{"formula": "surface reaction O2(ad) → 2 O(ad) on Rh(111) with coadsorbed CH2CHCH2 (3.0 nm⁻²)", "case": "1.01 nm² cell", "xc": "r2SCAN+rVV10//rev-vdW-DF2", "remark": "the same calculation in rev-vdW-DF2 missed its lab check on clean surfaces' barriers; any barrier to entering the layer is left out; the slab's lower magnetic state isn't used", "transition-state energy referenced to the vapor-phase reactant [eV]": -1.78}
{"formula": "reaction Ru(acac)2(CO)2* → Ru(CH3C(O)CHC(CH2)O)(acac)(CO)2* + H* on Ru(0001) precovered with 5.0 H per nm²", "case": "1.59 nm² cell, acac: acetylacetonate", "xc": "r2SCAN+rVV10//rev-vdW-DF2", "remark": "the same calculation in rev-vdW-DF2 missed its lab check on clean surfaces' barriers; the search may have missed a lower arrangement of the layer; any barrier to entering the layer is left out; the top lies below the separated reactants or products", "transition-state energy referenced to the vapor-phase reactant [eV]": -3.45}
{"formula": "the reaction SiCl3I* → SiCl2I* + Cl* on Si-terminated hexagonal MoSi2(10-11)", "xc": "RPBE//rev-vdW-DF2", "remark": "the surface itself rearranges", "transition-state energy referenced to the vapor-phase reactant [eV]": 1.51}
{"formula": "surface reaction CH4_ads → CH3_ads + H_ads on Mo(321) with 5.4 × 10¹⁴ cm⁻² of preadsorbed C", "case": "1.11 nm² cell", "xc": "optB88-vdW//rev-vdW-DF2", "remark": "the same calculation in rev-vdW-DF2 missed its lab check on clean surfaces' barriers; the layer has a lower arrangement that the search missed; the surface itself rearranges; counts from the reactant's rearranged layer; any barrier to entering the layer is left out", "transition-state energy referenced to the vapor-phase reactant [eV]": 0.01}
{"formula": "reaction Ir(EtCp)(cod)* → Ir(cod)* + (EtCp)* on Ir(111) precovered with 3.7 NH per nm²", "case": "1.61 nm² cell, cod: 1,5-cyclooctadiene", "xc": "rev-vdW-DF2", "remark": "this method missed its lab check on clean surfaces' barriers; the search may have missed a lower arrangement of the layer; any barrier to entering the layer is left out; the saddle is mainly another motion than the bond's breaking", "transition-state energy referenced to the vapor-phase reactant [eV]": 0.29}
{"formula": "reaction Al(CH3)2(Cp)* → Al(CH3)2* + (Cp)* on Al-terminated Al3Ti(110)", "xc": "r2SCAN+rVV10//rev-vdW-DF2", "remark": "the same calculation in rev-vdW-DF2 missed its lab check; a reactant or product has no intact minimum", "transition-state energy referenced to the vapor-phase reactant [eV]": -0.54}
{"formula": "SiH4* → SiH3* + H* on Si-terminated C54-TiSi2(111) with 17.6 Ti/nm² preadsorbed", "case": "1.36 nm² cell", "xc": "RPBE//rev-vdW-DF2", "remark": "the program warned about an electronic state; the saddle is mainly another motion than the bond's breaking", "transition-state energy referenced to the vapor-phase reactant [eV]": 0.01}
{"formula": "reaction AlH2(acac)* → AlH(acac)* + H* on Al-terminated θ-CuAl2(001)", "case": "acac: acetylacetonate", "xc": "r2SCAN+rVV10//rev-vdW-DF2", "remark": "the same calculation in rev-vdW-DF2 missed its lab check", "transition-state energy referenced to the vapor-phase reactant [eV]": -1.68}